Calculations on an O atom (bonded to 3 Ga; 3.24 Å from the defect) at an O vacancy (charge +2; the missing O was bonded to 2 Ga and 1 Zn; nearest metals Zn at 1.9 Å, Ga at 2.5 Å, Ga at 2.8 Å, Ga at 2.8 Å and Ga at 3.2 Å) in non-crystalline Ga-Zn oxide of metal composition Ga:Zn = 2:1 with r2SCAN meta-GGA (remark: not checked against measurements; a learned potential made the glass; without the cell's charged background, about 0.2 eV higher per unit of positive charge; with the core hole its sign may differ) yield a ΔE_B(O 1s, initial state) with respect to the pristine-film O average of 0.60 eV and an initial-state O 1s core-level binding energy shift relative to the same atom in the defect-free structure of -0.03 eV. Calculations on a slab model of the orthorhombic Pca21 HfO₂ (001) surface (free-standing, 2 cation layers) (polar along c, each face carrying 2 H₂O per 26 Å² surface cell) with HSE06 on r2SCAN+rVV10 geometries (remark: not checked against measurements; includes the effect of the field from its faces' net charge; it may have no barrier to the lower form; only metastable) yield a surface excess energy per unit area relative to the parent crystal and gaseous H₂O at 0 K, averaged over both sides of 0.049 J/m² and a relative energy ΔE taking the bulk m-phase (P21/c) and isolated H₂O at 0 K as zero of 112.6 meV per cation. Calculations on an O atom (bonded to 2 In and 2 Zn; 2.38 Å from the defect) at interstitial H (charge -1; as H on metal; nearest metals Zn at 1.6 Å, Zn at 1.9 Å, In at 2.0 Å, Zn at 2.2 Å and In at 3.4 Å) in amorphous mixed oxide of indium, gallium and zinc in the atomic proportions 5:1:6 with r2SCAN meta-GGA (remark: not checked against measurements; a learned potential made the glass; usually not the lowest form at this charge; without the cell's charged background, about 0.2 eV higher per unit of positive charge; with the core hole its sign may differ) yield a ΔE_B(O 1s, initial state) with respect to the pristine-film O average of -0.10 eV and an initial-state O 1s core-level binding energy shift relative to the same atom in the defect-free structure of -0.23 eV. With LDA on r2SCAN+rVV10 geometries, we obtain for the Mo/o-HfO₂/Mo stack in short circuit ((001)-oriented Pca2_1 film, (110)-oriented metal) (8 cation planes thick, bcc Mo strained to fit the film, abrupt single-domain model, polarization counted from cubic fluorite, with 1/2 O removed and 1/2 N added for each outermost cation at its top interface, polarized away from the top interface) (remark: not checked against measurements) an out-of-plane internal field E_int in the film (positive if parallel to the polarization) of 1.5 MV/cm. With HSE06 hybrid DFT, we obtain for nitrogen on the oxygen site with added fluorine near the interface of a-SiO₂ on a-InGaZnO₄ (3.0 Å from interface 1 on the amorphous InGaZnO₄ side) (remark: one site in one model; its depth differs with its charge; this method missed its lab check) an isotropic N-14 hyperfine coupling constant of the atom with the largest spin density, charge state +5 of 170.7 MHz. Calculations on the reaction Mg(C5H5)2(g) → MgC5H5* + C5H5* (dissociative adsorption; MgC5H5 goes to the N atom and C5H5 to the In atom) at two top atoms that face each other across a trough (bare In and bare N) on adsorbate-free InN(112̄0) (1.40 nm² surface cell) with transition-state theory on rev-vdW-DF2//r2SCAN+rVV10 (remark: r2SCAN+rVV10 missed its lab check on barriers; a higher saddle may lie on the way; a lower path may exist; the saddle may be that of another motion) yield a log10[k(400 °C)/s⁻¹], starting from the adsorbed state of 3.8, a log10[k(550 °C)/s⁻¹], starting from the adsorbed state of 5.4 and a log10[k(700 °C)/s⁻¹], starting from the adsorbed state of 6.6. Calculations on the reaction O-H* + TiCp2Me2 → O-Ti(C5H5)2Me* + CH4 (first ligand exchange) on hydroxylated anatase TiO₂(001) with 4.7 terminal OH/nm² (1.28 nm² surface cell) with transition-state theory on HSE06-D3(BJ)//r2SCAN+rVV10 (remark: r2SCAN+rVV10 missed its lab check on barriers) yield a log10[k(100 °C)/s⁻¹], starting from the adsorbed state of 8.3, a log10[k(200 °C)/s⁻¹], starting from the adsorbed state of 9.1, a log10[k(300 °C)/s⁻¹], starting from the adsorbed state of 9.7 and a log10[k(400 °C)/s⁻¹], starting from the adsorbed state of 10.1. With HSE06 hybrid DFT, we obtain for interstitial C in B-Nb2O5 in C2/c (remark: a lower state may be missing; the host's gap is unsure; this method missed its lab check) a (4+/3+) defect level below the bottom of the conduction band of 0.70 eV and a (3+/0) defect level below the bottom of the conduction band of 0.47 eV. With RPBE//rev-vdW-DF2, we obtain for the dissociation of adsorbed SiHCl₃ into adsorbed SiHCl₂ and adsorbed Cl on the Si-terminated (111) surface of CoSi₂ precovered with 9.0 Cl per nm² (surface cell area 1.12 nm²) (remark: the surface itself rearranges; the layer rearranges into a higher form than its reference, and a lower one may exist; the barrier may be too high, as the path starts above the reactants' lowest state; the saddle has no imaginary mode on a rigid slab; may include a further rebuilding of the surface; the saddle is mainly another motion than the bond's breaking) an E_TS − E(separately adsorbed products) of 1.43 eV. With r2SCAN meta-GGA, we obtain for the point defect Re_In in bixbyite indium oxide in #206 (In sublattice position coordinated by 6 O atoms, mean separation 2.19 Å, total spin magnetization 1 μB (charge state +3), 2 μB (charge state +2)) (remark: the host also self-traps holes; such energies were too low in their lab check) a vertical transition energy for radiative hole capture, initial charge state +2 of 0.11 eV. Calculations on Si self-diffusion along the Σ5 (001) twist grain boundary in diamond-cubic Si (charge state of the defect: 0) with r2SCAN meta-GGA (remark: not checked against measurements) yield a diffusion activation energy along [310], including any defect formation of 3.49 eV and a diffusion activation energy along [1̄30], including any defect formation of 3.50 eV. With HSE06+D3(BJ), we obtain for an S vacancy with 2 H atoms added near the interface between amorphous SiO₂ and monolayer MoS₂ (located in the single layer of MoS₂, 1.5 Å off interface #1) (remark: one site in one model; a nearby site is lower; a lower state of another sort isn't counted; includes a wider rearrangement of the stack; not checked against measurements) a binding energy of 2 H relative to free atoms (positive = bound), in charge state -2 before and after of 4.81 eV.